{"compound": "fcc Cu with Zn at its Σ27 (115)[1-10] symmetric tilt grain boundary", "system": "GB solute coverage = 1.0 atoms nm⁻²", "method": "PBEsol", "remark": "the same calculation in r2SCAN missed its lab check; may depend on the cell's size", "segregation energy at the most stable site, relative to the most stable site in bulk Cu (negative = bound) [eV]": -0.11}